DFT results

DFT-PBE predicts that InGa4Sb5 (space group Imm2) has a heat of formation of -0.15 eV/atom.